DFT results

formula & symmetry & system & functional & V/N [Å^3/atom] \\
\hline
MoCSi & I4mm, #107 & under biaxial strain of +2% in the (001) plane & PET-MAD-S 1.6 (machine-learned potential) & 12.7 \\
ordered Cd$_{0.5}$Hg$_{0.5}$S$_{0.5}$Te$_{0.5}$ & P3m1, #156 & under biaxial strain of +1% in the (0001) plane & Stillinger-Weber (force field) & 29.5 \\